Computed values

At the r²SCAN level, TiV3O8 (Immm) shows a density of states within about 0.4 eV of the Fermi level of 0.432 states/eV per atom, a spin polarisation near the Fermi level of 99.72 %, a largest spin moment on one atom of 1.106 μB and an energy of mixing from VO2 and TiO2 in the Pnnm structure of 21.01 meV/atom. According to r2SCAN+SOC, a neutral Hf-on-Ta antisite (site 1 of 3) in hafnium tantalum vanadium carbide HfTa₃V₄C₈ (Pm, #6) (32-atom cell, from the pure elements) (remark: doubtful: it includes the strain energy of another functional's geometry) has a formation energy of -0.62 eV. According to mBEEF, substitutional Si on the P site in a sheet of CrPO₅ (1 in 4) has a net spin moment of the cell of 3 μB and a largest spin moment on one atom of 0.935 μB. At the r²SCAN level, substitutional Nb on the Ag site in silver aluminum sulfide (P3m1, #156) (1 in 9) shows a substitution energy of 1.71 eV.